Computed values

HSE06 hybrid DFT gives an O vacancy near the interface of amorphous Al2O3 on amorphous SiO2 (2.1 Å into the amorphous Al2O3 from interface 2, at a site bonded to 3 Al) (remark: one site in one model; shallow levels aren't counted; includes a wider rearrangement of the stack; a lower structure may be missing) a stable charge with the Fermi level at the VBM of amorphous Al2O3 of 2 e and a stable charge with the Fermi level at the CBM of amorphous Al2O3 of -2 e.